DFT results

| Formula | System | Method | Remark | Fermi-referenced Ru 3d5/2 XPS binding energy calibrated to a single measured peak [eV] | E_B(Ru 3d5/2) − E_B(substrate Ru 3d5/2) [eV] |
|---|---|---|---|---|---|
| pristine ruthenium (0001) substrate | surface Ru atom (bonded to H and 9 Ru; level with the adsorbate-free surface's top heavy atom; one of 2 alike) beside intact adsorbed Mo(NMe2)4, areal coverage of 0.99 per square nanometer | RPBE ΔSCF on r²SCAN+rVV10 geometries | its lab check passed, but had no case like this | 279.66 | -0.33 |